DFT results

PET-OMat-S (machine-learned potential) run on tetragonal CuAl2AsSe2 (I-4m2, no. 119) finished: ΔHf = -0.57 eV per atom